We ran transition-state theory on optB88-vdW//r2SCAN+rVV10 on the reaction C2H7ClNSi* + H* → C2H8ClNSi at a full inhibitor layer of dichlorodimethylsilane (bound by SiMe2Cl2 + H* → SiC2H6Cl* + HCl; 2.6 per nm²) on NH2/NH-terminated amorphous Si3N4 (4.3 NH2/nm², 4.3 NH/nm²) (in-plane cell area 1.16 nm²) (remark: r2SCAN+rVV10 missed its lab check on layers' densities and losses; its edge-sharing tetrahedra may be unusually reactive; one patch of a glass that a learned potential made; the adsorbed product is no minimum; the loss may only thin the layer; the products lie above the transition state; the slab has a lower form) and found that its log10 of the net rate per site in s⁻¹, ignoring competing reactions (150 °C) is -20.8, its log10 of the net rate per site in s⁻¹, ignoring competing reactions (250 °C) is -13.1, its log10 of the net rate per site in s⁻¹, ignoring competing reactions (350 °C) is -8.0 and its log10 of the net rate per site in s⁻¹, ignoring competing reactions (450 °C) is -4.3. We ran transition-state theory on HSE06-D3(BJ)//r2SCAN+rVV10 on the reaction W(CO)6 → W(CO)5* + CO at a full inhibitor layer of (dimethylamino)trimethylsilane (bound by SiMe3(NMe2) + H* → SiC3H9* + C2H7N; 2.8 per nm²), less one molecule per cell, on a-SiO2 (4.1 OH/nm²) (lateral cell area 1.45 nm², under 10 Pa of gas) (remark: not checked against measurements; one patch of a glass that a learned potential made; the slab has a lower form; with estimated vibrations) and found that its log10 of the net rate per site in s⁻¹, ignoring competing reactions (150 °C) is -13.3, its log10 of the net rate per site in s⁻¹, ignoring competing reactions (250 °C) is -10.9 and its log10 of the net rate per site in s⁻¹, ignoring competing reactions (350 °C) is -9.2. When the reaction SiH2(NEt2)2 → SiH(NEt2)2* + H* (SiH2(NEt2)2 = bis(diethylamino)silane) on clean ruthenium (0001) surface (lateral cell area 1.57 nm², under 10 Pa of gas) is calculated with transition-state theory on optB88-vdW//r2SCAN+rVV10 (remark: r2SCAN+rVV10 missed its lab check on sticking probabilities; an upper limit; no saddle was found), the log10 of the net rate per site in s⁻¹, ignoring competing reactions (150 °C) is 4.3, the log10 of the net rate per site in s⁻¹, ignoring competing reactions (250 °C) is 4.2, the log10 of the net rate per site in s⁻¹, ignoring competing reactions (350 °C) is 4.2 and the log10 of the net rate per site in s⁻¹, ignoring competing reactions (450 °C) is 4.2.